DFT results

| formula | system | method | remark | initial-state Ga 1s core-level shift (CLS) from the mean Ga binding energy in the defect-free film [eV] | Ga 1s binding energy shift without final-state effects, relative to the same atom in the absence of the defect [eV] |
|---|---|---|---|---|---|
| a-InGaO (In:Ga = 1:5) | Ga atom (bonded to 4 O; 3.23 Å from the defect) at interstitial H (charge -1; as a hydroxyl; nearest metals Ga at 2.3 Å, Ga at 2.7 Å, Ga at 2.7 Å, Ga at 2.7 Å and In at 2.8 Å) | r²SCAN | not checked against measurements; a learned potential made the glass; metals trap two of the electrons, and in HSE06 such forms are almost never as stable as charge +1; includes a lasting rearrangement of the glass; without the cell's charged background, about 0.2 eV higher per unit of positive charge; with the core hole its sign may differ | -0.09 | -0.11 |